DFT results

crystal  symmetry  functional  remark  result
B₄LiSe₃  R-3  HSE06  -  theoretical lowest direct bandgap 2.02 eV
potassium tin triiodide (KSnI₃)  Pnma  HSE06  -  theoretical lowest direct bandgap 2.85 eV; theoretical band gap in the presence of spin-orbit coupling 2.53 eV
NaAg₂F₆ (sodium silver fluoride)  P1  HSE06  -  theoretical lowest direct bandgap 2.10 eV; ρ_calc 3.99 g/cm³
Ba₃SnS₅ (barium tin sulfide)  I4/mcm  HSEsol  -  theoretical lowest direct bandgap 2.71 eV; theoretical band gap in the presence of spin-orbit coupling 2.72 eV; ρ_calc 4.61 g/cm³; energy above the convex hull of competing phases 29 meV atom⁻¹
CaMn₂Sb₂ (calcium manganese antimonide)  P4₂mc  r2SCANh  -  theoretical lowest direct bandgap 1.10 eV; ρ_calc 4.86 g/cm³
Ba₆Tm₂S₉ (barium thulium sulfide)  P-31c  r²SCAN  4f levels left out  theoretical lowest direct bandgap 2.35 eV
C₂Li₂MgO₆  R-3  HSE06  -  theoretical lowest direct bandgap 7.38 eV; ρ_calc 2.55 g/cm³; energy above the convex hull of competing phases 24 meV atom⁻¹
LiBiBr6  P312  HSEsol  -  theoretical lowest direct bandgap 1.29 eV; ρ_calc 4.40 g/cm³
potassium tellurate(IV) (K₂TeO₃)  P-3  HSE06  -  theoretical lowest direct bandgap 4.98 eV
Ba2PbTeO6  I4/m  HSE06  -  theoretical lowest direct bandgap 4.15 eV; ρ_calc 7.24 g/cm³; energy above the convex hull of competing phases -11 meV atom⁻¹
Pb2TiSnO6  P4mm  HSE06  -  theoretical lowest direct bandgap 3.43 eV; ρ_calc 8.48 g/cm³; energy above the convex hull of competing phases 52 meV atom⁻¹
MgNb₂N₄ (magnesium niobium nitride)  Pm  r²SCAN  -  theoretical lowest direct bandgap 2.01 eV